First-principles data

According to r2SCAN with HSE06 band edges, H at an interstitial site in ilmenite-type magnesium metasilicate (defect formation energy minimized over growth conditions) has a formation energy (E_F = E_g/2) of 2.19 eV. According to r2SCAN with HSE06 band edges, C incorporated on the O sublattice in AgBi3O2(PO4)2 (P1) (1a site (0.21, 0.51, 0.73), in equilibrium with the host's decomposition products) (remark: further charges may be stable) has a formation energy (E_F = E_g/2) of 10.33 eV. At the r2SCAN with HSE06 band edges level, Ge incorporated on the As sublattice in orthorhombic zinc monoarsenide (defect formation energy minimized over growth conditions) shows a formation energy (E_F = E_g/2) of 0.66 eV. According to r2SCAN with HSE06 band edges, As on the Ga site in ordered In0.125Ga0.875As (F-43m) (24g site at (0.0, 0.25, 0.25), under growth conditions most favorable to the defect) (remark: further charges may be stable) has a formation energy (E_F = E_g/2) of 1.30 eV. According to r2SCAN with HSE06 band edges, F incorporated on the S sublattice in AgPS (Pnma) (defect formation energy minimized over growth conditions) has a formation energy (E_F = E_g/2) of 1.15 eV. At the r2SCAN with HSE06 band edges level, H at an interstitial site in Er2HfS5 (Pnma) (defect formation energy minimized over growth conditions) shows a formation energy (E_F = E_g/2) of 1.36 eV. At the r2SCAN with HSE06 band edges level, As on S's site in AgCu2PS4 (I-42m) (in the growth that favours it most) shows a formation energy (E_F = E_g/2) of 0.96 eV. According to r2SCAN with HSE06 band edges, interstitial H in Sr3O(CO4) (I4/mcm) (in the growth that favours it most) has a formation energy (E_F = E_g/2) of 1.99 eV.